Calculated properties

Task: estimate the PBE+D3(BJ) result for Ga2B2N3P (Pmm2, orthorhombic) (at 4 GPa).
Answer: longest Ga–neighbour distance in the first coordination sphere 1.966 Å and ΔV/V -4.907 %